Within HSE06+D3(BJ), C12H16Cl4N2O6Pt [P-1] (under 8 GPa pressure) (remark: doubtful: the cell isn't fully relaxed) is found to have an effective mass of electrons of 1.35 m0.
Ta2K2Se3S [P3m1] was studied in DFT (PBEsol), where its effective mass of electrons equals 0.69 m0.
CsGeF3 [R3c] was studied in DFT-LDA (remark: doubtful), where its effective mass of electrons equals 0.80 m0.
HgNa2SiSSe3 [Cm] was studied in r²SCAN+D3(BJ), where its effective mass of electrons equals 0.20 m0.
Within DFT (PBEsol), Mg2PbSnS4 [P2/m] (remark: doubtful) is found to have an effective mass of electrons of 0.30 m0.
Within HSE06 hybrid DFT, CdPbSe2 [P3m1] (under 8 GPa pressure) (remark: doubtful) is found to have an effective mass of electrons of 0.74 m0.
Within DFT (PBEsol), CaIn2SiO6 [Cc] is found to have an effective mass of electrons of 0.34 m0.
Within r²SCAN+D3(BJ), C5BCl2MnO5 [Fdd2] (under 3 GPa pressure) is found to have an effective mass of electrons of 1.95 m0.